DFT results

Crystal; Space group; Method; Result
Ga7Mg2; P-31m; r²SCAN; "Im ε_inter at ħω = 3 eV 12; Im ε_inter at ħω = 5 eV 1.9"
Sn4Pt2Ba3; C2/m; r²SCAN; "Im ε_inter at ħω = 3 eV 10; Im ε_inter at ħω = 5 eV 6.2"
Hf6ZnIn; P4/mmm; r²SCAN; "Im ε_inter at ħω = 0.5 eV 67; Im ε_inter at ħω = 0.75 eV 50; Im ε_inter at ħω = 1 eV 56; Im ε_inter at ħω = 1.25 eV 42; Im ε_inter at ħω = 1.5 eV 35; Im ε_inter at ħω = 2 eV 26"
Ir3U; Pm-3m; r²SCAN; "Im ε_inter at ħω = 3 eV 22; Im ε_inter at ħω = 5 eV 14"
PtIr3Mg2Si4; P-4m2; r²SCAN; "Im ε_inter at ħω = 3 eV 9.9; Im ε_inter at ħω = 5 eV 6.9"
Y6C2O2N; C2/m; r²SCAN; "Im ε_inter at ħω = 3 eV 4.7; Im ε_inter at ħω = 5 eV 4.3"
VCr2B2; P4/mbm; r²SCAN; "Im ε_inter at ħω = 3 eV 20; Im ε_inter at ħω = 5 eV 14"
AgMgAs; F-43m; r²SCAN; "Im ε_inter at ħω = 0.5 eV 3.2; Im ε_inter at ħω = 0.75 eV 3.3; Im ε_inter at ħω = 1 eV 3.6; Im ε_inter at ħω = 1.25 eV 4.2; Im ε_inter at ħω = 1.5 eV 5.6; Im ε_inter at ħω = 2 eV 12"
Nb2Sr2O5N; P4/mmm; r²SCAN; "Im ε_inter at ħω = 3 eV 0.47; Im ε_inter at ħω = 5 eV 3.9"
Zn2Mg5Ca; Immm; r²SCAN; "Im ε_inter at ħω = 0.5 eV 48; Im ε_inter at ħω = 0.75 eV 40; Im ε_inter at ħω = 1 eV 44; Im ε_inter at ħω = 1.25 eV 39; Im ε_inter at ħω = 1.5 eV 35; Im ε_inter at ħω = 2 eV 19"
Zr2Rh4Ir2B; I4/mmm; r²SCAN; "Im ε_inter at ħω = 0.5 eV 35; Im ε_inter at ħω = 0.75 eV 37; Im ε_inter at ħω = 1 eV 31; Im ε_inter at ħω = 1.25 eV 18; Im ε_inter at ħω = 1.5 eV 15; Im ε_inter at ħω = 2 eV 23"
Ca2Zn3Ga4Sn; P-4m2; r²SCAN; "Im ε_inter at ħω = 3 eV 22; Im ε_inter at ħω = 5 eV 5.7"
Nb4GaC2; Cmcm; r²SCAN; "Im ε_inter at ħω = 0.5 eV 62; Im ε_inter at ħω = 0.75 eV 40; Im ε_inter at ħω = 1 eV 38; Im ε_inter at ħω = 1.25 eV 27; Im ε_inter at ħω = 1.5 eV 28; Im ε_inter at ħω = 2 eV 21"
cubic Laves phase Be2Cu; -; r²SCAN; "Im ε_inter at ħω = 0.5 eV 40; Im ε_inter at ħω = 0.75 eV 31; Im ε_inter at ħω = 1 eV 24; Im ε_inter at ħω = 1.25 eV 19; Im ε_inter at ħω = 1.5 eV 17; Im ε_inter at ħω = 2 eV 12"
PdMg3; P63/mmc; r²SCAN; "Im ε_inter at ħω = 0.5 eV 55; Im ε_inter at ħω = 0.75 eV 28; Im ε_inter at ħω = 1 eV 22; Im ε_inter at ħω = 1.25 eV 15; Im ε_inter at ħω = 1.5 eV 8.1; Im ε_inter at ħω = 2 eV 9.2"
Zn11AuY; C2/m; r²SCAN; "Im ε_inter at ħω = 0.5 eV 95; Im ε_inter at ħω = 0.75 eV 55; Im ε_inter at ħω = 1 eV 42; Im ε_inter at ħω = 1.25 eV 32; Im ε_inter at ħω = 1.5 eV 30; Im ε_inter at ħω = 2 eV 24"